Computed values

Formula, Symmetry, Case, Functional, Remark, Result, experiment
AuLaS2, Pmma, -, N12, -, lowest optical phonon at the zone centre (negative if imaginary) -36.32 cm⁻¹, -
Ag2CuPS4, I-4, -, GGA-PBEsol, -, electron effective mass 0.19 electron masses, -
zinc titanium nitride (ZnTiN2), I-42d, -, GGA-PBEsol, -, bulk modulus 172 GPa, -
Al2Ga2S5Se, C2, -, MS-B86bl, -, electron effective mass 0.45 electron masses, -
HgRb2Te, Fm-3m, -, PET-OMat-S+D3(BJ) (machine-learned potential), -, bulk modulus 15 GPa, -
rocksalt germanium telluride, -, -, PET-MAD-S 1.6 (machine-learned potential), doubtful: it includes the strain energy of another functional's geometry, formation energy 0.00 eV per atom, GeTe (R3m): formation enthalpy -33.5 kJ/mol
Ca2Ni2Zn, Immm, using the Ca2MgNi2 cell parameters, HSE, -, lowest optical phonon at the zone centre (negative if imaginary) 62.69 cm⁻¹, -
Al3Ge2NiY3, P-62m, -, PBEsol+DMFT, -, largest lasting moment of a d shell in the paramagnet 0.076 μB; largest instantaneous moment of a d shell 1.008 μB; mass enhancement of the quasiparticles 1.068, -
Hf3Sn2Zr, P-4m2, -, r²SCAN, -, density 10.64 g/cm³; mean distance to the nearest neighbour 2.922 Å; lattice constant a 4.145 Å; lattice constant c 7.852 Å; mean distance from the Hf site to its first shell of neighbours 3.154 Å, -
GeO8Zn6, Fm-3m, -, r²SCAN, -, formation energy -1.60 eV per atom, -
ScAlN2, P3m1, at 7.5 GPa, GW (G0W0@HSE06), -, theoretical smallest direct gap 5.090 eV, -
HgMgSe4Zn2, R3m, -, r²SCAN, without LO-TO splitting, highest zone-center phonon 308 cm⁻¹, -
BaCaLaNbO6, I-4, -, r2SCAN+D3(BJ)-ATM, -, mean electronic relative permittivity 4.465; long-wavelength refractive index (mean over directions) 2.113; birefringence (extraordinary less ordinary index) 0.033, -
CGe2Si5, R3m, -, optB86b-vdW, doubtful: it includes the strain energy of another functional's geometry, formation energy 0.26 eV per atom, -
Gd2Co2SiGe5, Amm2, -, HISS, -, magnetic moment 1.39 μB per atom, -
GaInO3, R3c, "(0001) biaxial strain, ε = +1.5%", PBE0, -, theoretical band gap 3.91 eV, "unstrained GaInO3 (β-Ga2O3 type, C2/m): band gap 3.3 eV (approximate)"
epsilon-InSe, P-6m2, -, rVV10, -, volume 30.7 Å³ per atom, -
scandium arsenate (ScAsO4), P2/c, -, vdW-DF3-opt1, -, hole mass (harmonic mean over directions) 2.769 m_e, -
PbSe2Zn, R3m, -, r2SCAN+rVV10, without LO-TO splitting, highest zone-center phonon 211 cm⁻¹, -
SnGe3Si6, R3m, +2.4% biaxial strain in the (0001) plane, r²SCAN, -, lowest optical phonon at the zone centre (negative if imaginary) 51.75 cm⁻¹, -
MgO2Zn, P4/nmm, -, r²SCAN, -, mean lattice thermal conductivity at 300 K 14.63 W/(m K); lattice thermal conductivity across the c axis at 300 K 16.01 W/(m K); mean lattice thermal conductivity at 300 K with a single isotope of each element 14.90 W/(m K), -
beta-beryllium oxide, -, +4.5% strain applied along the [100] axis, r²SCAN, -, static dielectric constant 7.1, "unstrained BeO (wurtzite, P63mc): static permittivity 6.5 (293 K, at 1 MHz)"
AgInSeTe2Zn, P1, -, HISS, -, volume 29.9 Å³ per atom, -
RbIBr2, P63/mmc, -, HISS, -, volume 54.4 Å³ per atom, -